DFT results

C14H12O8S4 (space group P-1) (+3.6% uniaxial strain along [100], other dimensions held) was studied in r2SCAN meta-GGA (remark: doubtful), where its mean electron mass equals 3.22 m_e.
GaInO6Sc2 (space group #146) (R3 site ordering, fraction of unlike pairs = 67%) was studied in TPSS, where its mean electron mass equals 0.42 m_e.
GeNiTi half-Heusler (under uniaxial strain of +2.4% in the [111] direction, other dimensions fixed) was studied in HSEsol, where its mean electron mass equals 0.63 m_e.
Within DFT (PBEsol), C9SeSr9Te2 (space group #189) (keeping the Ca9Te2SeC9 lattice) is found to have a mean electron mass of 1.27 m_e.
Within DFT-LDA, S4Se2Sn2Zr (space group #8) (+1.6% uniaxial strain parallel to [010]) is found to have a mean electron mass of 0.74 m_e.
Within non-SCC DFTB+LJ (tight binding), C22H18B2 (space group #14) (external pressure of 8 GPa) (remark: doubtful) is found to have a mean electron mass of 4.35 m_e.
Mg5HgS4Se2 (space group P3m1) was studied in r2SCAN meta-GGA, where its mean electron mass equals 0.27 m_e.
Within DFT (PBEsol), CaMgSi2P4 (space group I-4) (remark: doubtful) is found to have a mean electron mass of 0.29 m_e.
Within GAM, cubic perovskite O3SiSr is found to have a mean electron mass of 0.29 m_e.
La3CuZrS7 (space group P63) (-1.2% biaxial strain in the (10-10) plane) was studied in HISS, where its mean electron mass equals 0.66 m_e.
Within r2SCAN meta-GGA, C12H12O4 (space group C2/m) (at 4.5 GPa) (remark: doubtful) is found to have a mean electron mass of 5.01 m_e.
NbO11PbTaV2 (space group #160) ((0001) in-plane biaxial strain of +2%, no out-of-plane cell relaxation) was studied in r2SCAN meta-GGA, where its mean electron mass equals 1.00 m_e.
Within mTASK, C8H6N2O2Se4 (space group #2) (remark: doubtful) is found to have a mean electron mass of 0.88 m_e.
Within DFT-LDA, C10H12O8 (space group P-1) (at 2 GPa) (remark: doubtful) is found to have a mean electron mass of 5.03 m_e.
Within r2SCAN+rVV10, C2H7N3S2 (space group #2) (external pressure of 1 GPa) is found to have a mean electron mass of 1.47 m_e.
Within r2SCAN meta-GGA, NaHgF3 (space group R3c) is found to have a mean electron mass of 0.49 m_e.
C10H6Br6N2O2 (space group P-1) was studied in HSE06+D3(BJ), where its mean electron mass equals 1.62 m_e.
AlAsIn3P3 (space group #156) ((0001) in-plane biaxial strain of -2.25%, no out-of-plane cell relaxation) was studied in DFT (PBEsol), where its mean electron mass equals 0.08 m_e.
Within AM05, O4Rb2U (space group #65) (remark: doubtful) is found to have a mean electron mass of 6.78 m_e.
At2Sr (space group #164) was studied in rev-vdW-DF2, where its mean electron mass equals 0.21 m_e.
Within DFT-LDA, Al3As7Ga4 (space group #146) (external pressure of 2 GPa) (remark: doubtful: the result may owe much to the strain of another method's geometry) is found to have a mean electron mass of 0.07 m_e.
Al4S4SeTe (space group #12) was studied in DFT-LDA, where its mean electron mass equals 0.37 m_e.
Within HSE06+D3(BJ), C3H5N3O8 (space group #36) (remark: doubtful) is found to have a mean electron mass of 6.07 m_e.
Within r2SCAN+D3(BJ), C6Cl2N2S4 (space group #14) ((001)-plane biaxial strain: +2.4%) is found to have a mean electron mass of 1.64 m_e.